First-principles data

When V6NiPt3 (space group Amm2) is calculated with PET-OMat-S (machine-learned potential), the shear modulus (Hill average) is 31.19 GPa, the Young's modulus (Hill average) is 89.23 GPa, the highest zone-centre vibration of the computed cell is 309.8 cm⁻¹, the Poisson's ratio (Hill average) is 0.430, the longitudinal speed of sound in a polycrystal is 4.712 km/s and the transverse speed of sound in a polycrystal is 1.649 km/s.

We ran optB86b-vdW on the (10-10) surface of InSbTe2 (space group R-3m) (7.7 Å film) and found that its electron affinity is 4.19 eV.

When the LaCoO3(001) surface (space group Pnma) (5.4 Å thick layer) is calculated with DFT (r2SCAN), the electron affinity is 4.42 eV.

When a neutral vacant C site (VC) (next to 3 Si and 1 Sn) in Sn2Si5C2Ge5 (space group P1) (28-atom cell, μi = μi(pure element)) is calculated with DFT (r2SCAN), the formation energy is -0.97 eV.

When the half-Heusler ZrIrAs(110) surface (12.9 Å thick layer) is calculated with HSE12s, the ionization energy is 4.02 eV.

When the ζ-V4C3(10-11) surface (7.5 Å thick layer) is calculated with hybrid DFT (HSE06), the theoretical band gap is 0.00 eV.

When Zn substituting for Al (site 1 of 3) in WAl5 (space group P6322) (1 in 40) is calculated with SG4 (remark: doubtful: it includes the strain energy of another functional's geometry), the substitution energy is 0.51 eV.

When ZrSnS2Se2 (space group Pmn21) is calculated with PET-OMat-S+D3(BJ) (machine-learned potential), the volume is 24.1 Å³/atom.

When Ta3V2Si (space group Cmmm) is calculated with DFT (r2SCAN), the density of states within about 0.4 eV of the Fermi level is 0.909 states/eV per atom and the energy of mixing from V5Si and Ta5Si in the Cmmm structure is 19.41 meV/atom.

We ran DFT (r2SCAN) on the V8Au(101) surface (space group I4/mmm) (5.8 Å thick layer) and found that its mean distance to the nearest neighbour is 2.419 Å, its distance between the film's outermost nuclei is 4.329 Å and its shortest distance between two atoms is 2.297 Å.

We ran DFT-LDA on the (010) surface of In5N2P3 (space group Cm) (7.8 Å film) and found that its ionization energy is 5.43 eV.

We ran TASK on RbLiBr2 (space group Immm) and found that its mean electron effective mass is 0.42 m_e.